crystal, symmetry, theory, result
NaNpI4, C2/m, r²SCAN+rVV10, mean Bader charge (Na) 0.86 e; mean Bader charge (Np) 1.82 e; mean Bader charge (I) -0.67 e
Cs2CaTa6Cl18, R-3, DFT-r2SCAN, r2SCAN gap without the coupling 1.55 eV
SrCa2YTe4, P2/m, r²SCAN+rVV10, states at Fermi level with spin-orbit coupling 0.29 per eV per atom
Co3Pt12Cu, P4/mmm, DFT-r2SCAN, mean Bader basin volume (Co) 9.7 Å³; mean Bader basin volume (Pt) 16.0 Å³; mean Bader basin volume (Cu) 9.9 Å³
SrB2Br8, C2/c, r²SCAN+rVV10, mean Bader charge (Sr) 1.60 e; mean Bader charge (B) 1.50 e; mean Bader charge (Br) -0.58 e
RbCdAsO4, R-3, r²SCAN shifted to the HSE06 gap, onset of direct absorption at 1 per μm 5.01 eV; theoretical onset above band gap 0.90 eV; onset of direct absorption at 10 per μm 5.29 eV; direct absorption at 589 nm 0.00 per μm; efficiency of an ideal solar cell 0.5 μm thick by direct absorption 0.0 %
La2MoC2, P42/mnm, DFT-r2SCAN, shear modulus 58.9 GPa; Young's modulus 151 GPa; Poisson ratio 0.28; density 7.25 g/cm³; hydrostatic bulk modulus 113 GPa; universal anisotropy index 0.19
LiYbBi, Pnma, r²SCAN+rVV10, "band centre from the Fermi level (filled shells, Bi 6p) -2.96 eV"